Calculated properties

GGA-PBEsol predicts that the band of the antisymmetric deformation of CH3 bonded to C (mixed with the bend of CH bonded to two C and Pt; one mode per cell) at the reacting site after the step Pt(MeCp)Me3 → Pt(MeCp)Me2* + Me* on bare Ir(111) (1.0 nm² cell) (remark: not checked against measurements; other bonds also changed, which the equation doesn't show; the product may have lower forms) has an I_IR per cell (E ⊥ surface) of 0.2 km/mol.